First-principles data

LDA run on RuPdTiSi6 in P3m1, no. 156 finished: density of states within about 0.2 eV of the Fermi level = 0.464 states/eV per atom
SevenNet-l3i5 (machine-learned potential) run on Mg2Hg3S5 in Imm2, no. 44 (remark: without LO-TO splitting) finished: top optical phonon = 329 cm-1
PBEsol run on HfGeSi2O8 in P3m1 finished: mean electron mass = 0.64 m_e
r²SCAN run on TaGe2Sb in R3m, +2% biaxial strain in the (0001) plane finished: volume = 21 Å³/atom
PBEsol run on WTi2VS8 in Cmm2 finished: density of states within about 0.4 eV of the Fermi level = 0.590 states/eV per atom
PBE run on WV3O8 in Cmmm, no. 65 finished: net moment = 0.4 μB/atom
r²SCAN run on BeZn3Se4 in R3m, no. 160, in the BeZn3S4 lattice finished: mean electron mass = 0.37 m_e
MEAM (force field) run on Co2Ni2Al3 in R-3m, no. 166, +2.4% isotropic strain within the (0001) plane finished: energy relative to the unstrained cell = 6.409 meV/atom, mean in-plane stress, positive in tension = 3.146 GPa